[DFT-r2SCAN] copper dialuminide (#140), Pd-on-Cu substitution (PdCu): point-defect relaxation volume from a 192-site supercell calculation = 5.0 Å³, separation between the defect atom and its nearest Cu neighbour = 2.49 Å, Q_Bader(Pd), defect atom = -3.12 e
[DFT (LDA)] Pca2₁ ZrO2 with Y on 6.25% and Nb on 6.25% of the cation sites, stress-free, Zr28Y2Nb2O64 SQS supercell, one configuration (remark: not checked against measurements): lattice constant a = 5.217 Å, cell parameter b = 5.023 Å, lattice constant c = 5.039 Å
[r2SCAN-D4//ωB97X-D3(BJ)] HfF2 + O⁺ + 2e⁻ channel in the electron ionization of gas-phase HfOF2 (remark: not checked against measurements; the spin-orbit correction may lower a closed shell slightly too much): thermochemical reaction threshold ΔE(0 K) = 20.79 eV
[r2SCAN+rVV10] bare NiSi(010), in the setting Pnma, whose b is the shortest axis, C atom (bonded to 2 C and F; one of 2 alike) of intact adsorbed hexafluorobutadiene, coverage 0.89 per nm² (remark: the thin slab distorts; the surface is metastable, as it has a lower form; at best metastable, as a reacted form is lower): shortest C–C bond = 1.34 Å, longest C-C bond distance = 1.51 Å, bonded C–F distance = 1.34 Å, vertical distance above the highest heavy atom of the adsorbate-free surface = 2.5 Å
[PBEsol (partly with r2SCAN force constants) + T-matrix and Boltzmann transport] gallium(III) nitride, Zr-on-Ga substitution (ZrGa), N_defect = 1e20 cm^-3, charge state +1, free-carrier scattering omitted (remark: the same calculation in r2SCAN missed its lab check on dopants that give free carriers; from a small supercell, whose images affect the defect strongly): average phonon-defect scattering rate at 1 THz due to the mass difference only = 0.0048 ns⁻¹, average phonon-defect scattering rate at 1.5 THz due to the mass difference only = 0.026 ns⁻¹, average phonon-defect scattering rate at 2 THz due to the mass difference only = 0.093 ns⁻¹, average phonon-defect scattering rate at 3 THz due to the mass difference only = 0.73 ns⁻¹, average phonon-defect scattering rate at 4 THz due to the mass difference only = 6.0 ns⁻¹, average phonon-defect scattering rate at 6 THz due to the mass difference only = 7.6 ns⁻¹
[LAK + Boltzmann transport with a constant relaxation time] Bi2Pd5 (#12), r2SCAN-relaxed structure, b < c < a (remark: the same calculation in r2SCAN missed its lab check on Hall coefficients for a constant mean free path): directional mean of the ordinary Hall coefficient for ωcτ ≪ 1 at 295 K (RH < 0 for electrons) = 0.340 ×10⁻¹⁰ m³/C
[transition-state theory on r2SCAN+rVV10] a-SiN:H with 20 at.% H (Si44N62H26 model), reaction Si-N + H2 → Si-H + H-N of one molecule with one Si-N bond, single typical site: bond length 1.8 Å, Si under attack with 4 N neighbors, departing N with 3 Si neighbors and angles to the bond of 113° and 140° (remark: not checked against measurements; the glass is a bond-switching model; no tunnelling or back reaction): log10 prefactor (s⁻¹, incl. ZPE term, 900 °C) = 11.6
[r2SCAN ΔSCF on r2SCAN+rVV10 geometries] clean α-Al2O3(0001) surface, surface Al atom (bonded to 3 O, and to F of the adsorbate; 0.3 Å above the adsorbate-free surface's top heavy atom) beside reacted WF6 (split into F4W (on Al and O) and 2 × F (on Al)), surface concentration Γ = 0.73 nm⁻² (remark: its lab check passed, but had no case like this; other products may be lower): binding energy offset of the aluminum 2p3/2 photoemission peak from the substrate's own peak = 0.51 eV, initial-state contribution to the Al 2p3/2 core-level shift relative to the substrate peak = 0.04 eV, final-state (screening) contribution to the Al 2p3/2 binding energy shift from the substrate line = 0.47 eV